gas-phase dissociative ionization e⁻ + Hacnac → CH3NHC(CH)CH3 + CH3CO⁺ + 2 e⁻, parent molecule: 4-methylamino-3-penten-2-one by r2SCAN-D4//ωB97X-D3(BJ) -> thermodynamic threshold (T = 0 K) 11.54 eV